Simulation summary

formula; symmetry; functional; result
YH2S2Cl; P21/m; DFT (r2SCAN); mean distance from Y to its 8 nearest neighbours 2.844 Å
fergusonite YNbO4; C2/c; hybrid DFT (HSE06); mean distance from Y to its 8 nearest neighbours 2.358 Å
SrLaYF8; C2; DFT (r2SCAN); "mean distance from Y to its 8 nearest neighbours 2.285 Å; mean distance from La to its 8 nearest neighbours 2.401 Å"